Simulation summary

compound  space group  case  method  result
Zr3MoN6  Cmcm  -  DFT-r2SCAN  mean atomic volume 13.5 Å³ per atom
YCo2NiZn2  Cmmm  -  DFT-r2SCAN  bulk modulus 114 GPa
Mn2Fe5GaN8  I-4m2  double counting: fixed, bands: r2scan, kelvin: 600  r2SCAN+DMFT at 600 K with a fixed double counting  share of the density of states projected onto magnetic ions at the poorer gap edge in dynamical mean-field theory (0 if there is no gap or a wide band sets it) 0.00 %
BeAl2Ge2As4  I41/amd  -  r2SCAN+rVV10  theoretical E_gap 0.29 eV